Simulation summary

## CsBr (P63/mmc), started as wurtzite
PET-OMAD-S (machine-learned potential) results
energy relative to the CsCl-type phase: 35.06 meV/atom